When amorphous Si0.7Al0.3O1.35N0.34 on GaN is calculated with dielectric-dependent PBE0 (remark: a learned potential made the glass), the theoretical Eg of the dielectric is 7.264 eV.
When Sc0.6Al0.4O1.5 deposited on AlGaAs2 is calculated with dielectric-dependent PBE0 (remark: a learned potential made the glass; this method failed its lab check), the theoretical Eg of the dielectric is 6.452 eV.
We ran dielectric-dependent PBE0 on Ga2O3 deposited on monolayer MoS2 (remark: a learned potential made the glass; this method failed its lab check) and found that its theoretical Eg of the dielectric is 4.686 eV.
When B0.6Hf0.4O1.03N0.44 deposited on 4H-SiC is calculated with dielectric-dependent PBE0 (remark: a learned potential made the glass), the theoretical Eg of the dielectric is 5.684 eV.
When Ga0.8Sc0.2O1.09N0.27 deposited on GaN is calculated with dielectric-dependent PBE0 (remark: a learned potential made the glass), the theoretical Eg of the dielectric is 4.091 eV.
When Y0.9Si0.1O1.55 deposited on 4H-SiC is calculated with dielectric-dependent PBE0 (remark: a learned potential made the glass), the theoretical Eg of the dielectric is 6.024 eV.
We ran dielectric-dependent PBE0 on ErNbO4 deposited on Si3Ge (remark: a learned potential made the glass; this method failed its lab check; 4f levels left out) and found that its theoretical Eg of the dielectric is 5.363 eV.
When amorphous Zn0.8Al0.2O1.1 on GaN is calculated with dielectric-dependent PBE0 (remark: a learned potential made the glass), the theoretical Eg of the dielectric is 3.922 eV.
When Zr0.8Zn0.2O1.8 deposited on GaN is calculated with dielectric-dependent PBE0 (remark: a learned potential made the glass), the theoretical Eg of the dielectric is 5.420 eV.
We ran dielectric-dependent PBE0 on amorphous Hf0.7Si0.3O2 on monolayer MoTe2 (remark: a learned potential made the glass; this method failed its lab check) and found that its theoretical Eg of the dielectric is 6.900 eV.
We ran dielectric-dependent PBE0 on Ga0.8Zr0.2O1.6 deposited on SiGe3 (remark: a learned potential made the glass; this method failed its lab check) and found that its theoretical Eg of the dielectric is 5.125 eV.
When amorphous TiO2 on monolayer WS2 is calculated with dielectric-dependent PBE0 (remark: a learned potential made the glass; this method failed its lab check), the theoretical Eg of the dielectric is 4.661 eV.